Within LDA, a 2D sheet of Ni5AlSe2 is found to have a density of states within about 0.4 eV of the Fermi level of 0.526 states/eV per atom. Mn6CoGe in C2/m was studied in r²SCAN (remark: doubtful), where its density of states within about 0.4 eV of the Fermi level equals 0.468 states/eV per atom, its spin polarisation near the Fermi level equals 45.42 % and its largest spin moment on one atom equals 3.397 μB.